DFT results

With r2SCAN meta-GGA, we obtain for Cs2TiNb6O18 (P-3m1) a Ti quadrupolar coupling magnitude of 0.986 MHz, a max. NQR freq. (Ti) of 0.211 MHz, an EFG V_zz (Nb) of -2.64 ×10²¹ V/m², a Nb-site field-gradient asymmetry parameter of 0.39, a Nb quadrupolar coupling magnitude of 20.5 MHz and a max. NQR freq. (Nb) of 3.37 MHz. With r2SCAN meta-GGA, we obtain for ScZrSeS (R3m, #160) a Zr quadrupolar coupling magnitude of 5.01 MHz, a max. NQR freq. (Zr) of 1.50 MHz, an EFG V_zz (Se) of 3.51 ×10²¹ V/m², a Se-site field-gradient asymmetry parameter of 0.00, an EFG V_zz (S) of -0.87 ×10²¹ V/m² and a S-site field-gradient asymmetry parameter of 0.00.